Simulation summary

Q: What does GGA-PBEsol give for B_C in Hf4SiC2 (space group P2_1/m) (on 1 of 8 sublattice sites)?
A: The substitution energy is 0.96 eV.

Task: estimate the PET-OMat-S (machine-learned potential) result for Ir_Pt (site 1 of 3) in platinum(II) sulfide (space group P4_2/m) (on 1 of 16 sublattice sites).
Answer: substitution energy 1.21 eV

Task: estimate the HSE result for Co_Rh (site 1 of 3) in La2Rh5B4 (space group Fmmm) (on 1 of 15 sublattice sites).
Answer: substitution energy 1.83 eV

Task: estimate the optB88-vdW result for N_S (site 5 of 7) in W3Mo2S7Se3 (space group Cm) (on 1 of 14 sublattice sites) (remark: doubtful: it includes the strain energy of another functional's geometry).
Answer: substitution energy 1.54 eV

Task: estimate the HSE result for Sn_Tl in Cu2TlInS4 (space group I-4) (on 1 of 4 sublattice sites) (remark: doubtful: it includes the strain energy of another functional's geometry).
Answer: substitution energy 0.33 eV

Q: What does SOGGA give for In substituting for Sn in NiCuSn4 (space group P4/mmm) (1 in 16) (remark: doubtful: it includes the strain energy of another functional's geometry)?
A: The substitution energy is -0.02 eV.

Q: What does SevenNet-0 (machine-learned potential) give for Fe_Co in Nb2Cr3Co (space group R-3m) (on 1 of 4 sublattice sites)?
A: The substitution energy is -0.05 eV.

Q: What does GGA-PBEsol give for Ga substituting for Al (9-fold site) in PdAl3 (space group Pnma) (1 in 24)?
A: The substitution energy is 0.15 eV.

Task: estimate the DFT-LDA result for Zn_Pt in PtAg3 (space group Pm-3m) (on 1 of 8 sublattice sites) (remark: doubtful: it includes the strain energy of another functional's geometry).
Answer: substitution energy -0.52 eV

Task: estimate the DFT-LDA result for Bi_Ge (9-fold site) in Ca5Ge3H (space group Fmmm) (on 1 of 12 sublattice sites).
Answer: substitution energy -0.52 eV

Q: What does PET-MAD-S 1.6 (machine-learned potential) give for Mo_Cd in chalcopyrite cadmium germanium arsenide (on 1 of 8 sublattice sites)?
A: The substitution energy is 2.38 eV.

Task: estimate the r2SCAN-L result for Sc_Ru in CsCl-type ruthenium monosilicide (space group Pm-3m) (on 1 of 16 sublattice sites) (remark: doubtful: it includes the strain energy of another functional's geometry).
Answer: substitution energy 1.88 eV